First-principles data

Compound & Space group & Case & Functional & Remark & Result & experiment \\
\hline
La3Sc & Imm2 & -1.2% strain applied along the [010] axis & r²SCAN & - & distance from scandium to the furthest atom in its first coordination sphere 3.764 Å; mean strain normal to the load axis 0.350 % & - \\
Ba2TiNbO6 & P4/mmm & - & GGA-PBE & - & cell volume per atom 14 Å³/atom & - \\
NaCu3O2 & R-3m & 5 GPa & GW (G0W0 from PBE) & - & calculated energy gap 2.6 eV & - \\
PbHgSSe & P-6m2 & - & GGA-PBE & - & near-Fermi-level density of states (DOS, window half-width ≈ 0.2 eV) 0.156 states/eV per atom & - \\
Fe2PtPd & Pmmm & - & EAM (force field) & - & cell volume per atom 13 Å³/atom & - \\
Hf4ZrNbN6 & P3m1 & - & PET-OMat-S (machine-learned potential) & - & bulk elastic modulus 253 GPa & - \\
half-Heusler MgCuSb & - & - & AM05 & - & near-Fermi-level density of states (DOS, window half-width ≈ 0.2 eV) 0.141 states/eV per atom & - \\
TaRhCo2 & P4/mmm & - & r²SCAN & - & cell volume per atom 13 Å³/atom & - \\
ZrV3C4 & R-3m & - & PET-MAD-S 1.6 (machine-learned potential) & without LO-TO splitting & highest Γ-point phonon frequency 752 cm⁻¹ & - \\
TiCu & R-3m & - & EAM (force field) & doubtful: it relaxed to a cell whose proportions differ from the given one's by over 8% & Hill shear modulus 29.03 GPa; modulus of elasticity (Hill average) 78.66 GPa; stiffness matrix element C11 159.9 GPa; stiffness matrix element C12 71.08 GPa; stiffness matrix element C13 51.71 GPa; stiffness matrix element C33 147.3 GPa & TiCu (amorphous): Young's modulus 98.6 GPa \\
NiCuAl2 & P4/mmm & biaxially strained by -0.5% in the (100) plane & GGA-PBEsol & - & cell volume per atom 12 Å³/atom & - \\
Hf2Ti5N7 & C2/m & 43% unlike-species pairs, C2/m ordering & GGA-PBE & - & near-Fermi-level density of states (DOS, window half-width ≈ 0.4 eV) 0.389 states/eV per atom; energy difference ΔE with respect to the C2/m arrangement having 52% dissimilar-atom pairs -7.219 meV/atom & - \\